Calculated properties

1. Li2VOsO6 (R3, #146): DFT (PBE) mean atomic volume 9.8 Å^3/atom
2. HfPtSe2Te2 (P2/m): DFT (PBEsol) formation enthalpy -0.59 eV atom⁻¹
3. ordered Ta0.5Nb0.5P (Imm2, #44), -2% biaxial strain in the (010) plane: r2SCAN meta-GGA strain energy 14.18 meV per atom, mean biaxial stress (tension positive) -7.158 GPa
4. ordered Hf0.25Zr0.75O2 (Pmm2, #25), +2.4% biaxial strain in the (100) plane: r2SCAN meta-GGA (remark: doubtful) harmonic mean of the directional hole effective masses 1.323 m_e